DFT results

| Formula | Symmetry | Case | Functional | Remark | Result |
|---|---|---|---|---|---|
| ordered In0.5Ga0.5AlO3 | Cm, #8 | - | LDA | - | E_f -2.67 eV per atom |
| Pt2GeSi | P21/m | - | PET-OMat-S (machine-learned potential) | - | shear modulus (VRH average) 50.21 GPa; E_Hill 135.9 GPa; Poisson's ratio (Voigt–Reuss–Hill average) 0.353; polycrystalline longitudinal sound velocity 4.178 km s⁻¹; S-wave velocity of the polycrystalline material 1.992 km s⁻¹; θD from the mean sound velocity 264.1 K |
| zinc-blende InN | - | -4.5% equibiaxial strain in (001), other strain components zero | PBE | - | total energy per atom referenced to zero strain 60.07 meV per atom; direction-averaged in-plane stress σip (positive for tension) -14.43 GPa |
| TaWN2 | P4/mmm | - | TPSS | doubtful: it includes the strain energy of another functional's geometry | E_f -0.33 eV per atom |